crystal  case  theory  remark  result
amorphous InGaO_x (In/Ga = 3/1)  O atom (bonded to 3 In and 1 Ga; 2.94 Å from the defect) at an O vacancy holding two H (charge +2; as one H on metal and a hydroxyl; the missing O was bonded to 3 In; nearest metals In at 1.8 Å, In at 2.2 Å, In at 2.3 Å, In at 3.7 Å and In at 3.7 Å)  r2SCAN  such values missed their lab check; a learned potential made the glass  ¹⁷O QCC (C_Q) -2.47 MHz; quadrupolar asymmetry 0.72
amorphous Ga-Zn oxide (Ga:Zn = 1:5)  O atom (bonded to 3 Ga and 1 Zn; to 1 Ga and 3 Zn without the defect; 2.38 Å from the defect) at an O vacancy holding one H (charge -1; as H on metal; the missing O was bonded to 2 Ga and 1 Zn; nearest metals Ga at 1.7 Å, Zn at 1.8 Å, Ga at 2.5 Å, Zn at 3.1 Å and Zn at 3.3 Å)  LAK on r2SCAN geometries  such values missed their lab check; a learned potential made the glass; metals trap two of the electrons, and in HSE06 such forms are almost never as stable as charge +1  ¹⁷O QCC (C_Q) 2.54 MHz